A neutral O vacancy in CuMg2V2O8 (space group P21/c) (O-rich) was studied in r2SCAN+U, where its energy of formation equals 3.47 eV.
Bi2P4O13 (space group C2/c) was studied in HSE, where its calculated lowest direct bandgap equals 6.38 eV, its calculated band gap with SOC equals 5.33 eV, its volumetric mass density equals 4.62 g cm⁻³ and its formation energy with respect to competing phases equals -15 meV/atom.
Within r2SCAN+rVV10, the tetragonal In$_2$MoO$_6$(110) surface (space group No. 136) is found to have an electron affinity (semilocal DFT) of 6.17 eV and an ionization potential (semilocal DFT) of 7.52 eV.
Within RPBE, the tetragonal MnPt$_8$(301) surface (space group No. 139) is found to have an energy of hydrogen adsorption with the revised Perdew–Burke–Ernzerhof (RPBE) functional of -0.37 eV, an adsorption energy of CH$_3$ calculated with the RPBE functional of 0.61 eV and a RPBE adsorption energy difference ΔE_H − ΔE_CH$_3$ of -0.98 eV.